First-principles data

[vdW-DF-cx] SrTaIr2Al [I-4m2], (100) surface, 8.4 Å film: work function = 3.22 eV
[HSE06] GaCdAgTe2Se [Cc]: volume = 30.3 Å³ per atom
[PBEsol] CoNbGe(001) [Pnma], 7.1 Å thick: density of states within about 0.2 eV of the Fermi level = 1.151 states/eV per atom
[r2SCAN+SOC] Ti2VMo2 [R-3m], Ta substituting for Ti, 1 in 14: substitution energy = 0.02 eV
[r2SCAN+D3(BJ)] Ga2InAg [P4/mmm], neutral antisite In on the Ag sublattice, periodic cell with 32 atoms: density of states within about 0.4 eV of the Fermi level = 0.341 states/eV per atom
[MACE-MPA-0 (machine-learned potential)] Ti3Al [P63/mmc], Hg substituting for Al, 1 in 12: substitution energy = 1.08 eV
[PBEsol+D3(BJ)] ZnCaO2(10-10) [P3_121], 15.7 Å thick: computed band gap = 2.27 eV
[r2SCAN] LuCuCoAsP [C2221]: mean distance from As to its 5 nearest neighbours = 2.386 Å
[r2SCAN] TaSc2Ba3O9 [P-3m1], neutral Sc vacancy, periodic cell with 30 atoms: mean outward shift of the defect site's first shell of neighbours = 0.126 Å, largest shift of a host atom = 0.211 Å
[GAM] Co6Ir2CuRu6 [Cm] (remark: not the ground state): net moment = 0.82 μB per atom
[HSE06] MnPd3Ga2 [P4/mmm], (110) surface, 6.6 Å film: spin polarisation near the Fermi level = -10.32 %, largest spin moment on one atom = 4.554 μB
[HSE06+D3(BJ)] W3TaS2Se6 [P3m1], S-site As (site 2 of 2), site fraction 1/6: density of states within about 0.4 eV of the Fermi level = 0.227 states/eV per atom
[GLLB-SC] PbBeMgGeP4 [I-4]: mean electron mass = 0.34 electron masses
[PBEsol] Nb2Ta2Hf(10-11) [R-3m], 11.7 Å thick: density of states within about 0.2 eV of the Fermi level = 1.455 states/eV per atom
[PBEsol] CoIr2Mn(100) [I-4m2], 5.5 Å thick (remark: doubtful): mean distance to the nearest neighbour = 2.532 Å, distance between the film's outermost nuclei = 3.752 Å, shortest distance between two atoms = 2.465 Å
[r2SCAN] Sn2Pd8Pt, (001) film, roughly 12 angstroms thick, using the ordered phase's crystallographic axes, outermost palladium atoms replaced by nickel: net moment = 0.19 μB per atom
[r2SCAN+D3(BJ)] reidite (ZrSiO4), Zr-site Mg, site fraction 1/8: net spin moment of the cell = 2 μB, largest spin moment on one atom = 0.177 μB
[r2SCAN] HgCd5S5Se [Pm]: volume = 26.1 Å³ per atom
[r2SCAN] zinc-blende SnC [F-43m], neutral C vacancy, 32-atom cell, C-rich: defect formation energy = 1.50 eV
[HSE06] YAl3O6, (100) film, about 10 Å thick (on the ordered crystal's own axes), with In for the outermost Al (remark: doubtful: the cells may differ in a second way, such as a distortion that only some of them made, so their differences needn't come from the stated change): computed smallest direct gap = 2.988 eV
[HISS] ZrLi2F6(10-11) [P-31m], 12.6 Å thick: computed smallest direct gap = 9.810 eV
[HSE12s] W5V4(001) [C2/m], 13.0 Å thick (remark: doubtful: it includes the strain energy of another functional's geometry): surface energy = 3.92 J/m²
[TM] Bi2Ca2TeSe3Br2 [Cm]: computed band gap = 1.67 eV
[HSE06+D3(BJ)] ordered InSe0.75S0.25 [Imm2], neutral antisite S on the Se sublattice (site 1 of 3), 32-atom cell, μi = μi(pure element) (remark: doubtful: it includes the strain energy of another functional's geometry): defect formation energy = -0.14 eV